r2SCAN+rVV10 predicts that the (010) surface of LaTiBi3 (Pbcm) has a specific surface energy of 0.77 J/m^2.
r2SCAN+rVV10 gives a (010)-oriented alpha-BaZn2As2 surface (Pnma) a specific surface energy of 0.82 J/m^2.
r2SCAN+rVV10 predicts that the (201) face of Ca2In intermetallic (Pnma) has a specific surface energy of 0.79 J/m^2.
r2SCAN meta-GGA predicts that the (10-2) surface of Ba2CuO2I (P21/m) (remark: may be polar) has a specific surface energy of 0.44 J/m^2.